Calculated properties

compound; symmetry; method; remark; result; measured
monoclinic RbPN2; C2/c; r²SCAN; -; electron band mass 0.45 m_e; -
orthorhombic GaAu8; Immm; r²SCAN; -; "optical dielectric constant (real part, 633 nm) -13; optical dielectric constant (imaginary part, 633 nm) 5.7"; -
L21 SnHfNi2; -; r²SCAN; metallic, and in good metals electrons carry most of the heat; "κel at 300 K from the Wiedemann–Franz relation 20 W/m·K; Pugh's ductility index (B/G) 3.01; vl 4.64 km s⁻¹; S-wave velocity VS 2.22 km s⁻¹; average sound speed v_avg 2.50 km s⁻¹; TD 301 K; κ_min 0.83 W/m·K"; Debye temperature 280 K (Heusler)
hexagonal In5RuY3; P-62m; r²SCAN; -; "optical reflectivity R at 450 nm 47 %; optical reflectivity R at 550 nm 49 %; optical reflectivity R at 633 nm 49 %; optical reflectivity R at 650 nm 49 %"; -
tetragonal Fe2Mn2V2GeSi; P-4m2; r²SCAN; -; bulk modulus B0 267 GPa; -
monoclinic AlK2RbF6; P2_1/c; r²SCAN; -; volume 16 Å³/atom; -
orthorhombic Y7SiS5; Cmcm; r²SCAN; -; "principal component of the electric field gradient at the silicon site -3.04 ×10²¹ V/m²; Si-site field-gradient asymmetry parameter 0.88"; -
triclinic Cr2CuBaO8; P-1; r²SCAN; -; magnetic moment per atom 0.1 μB per atom; -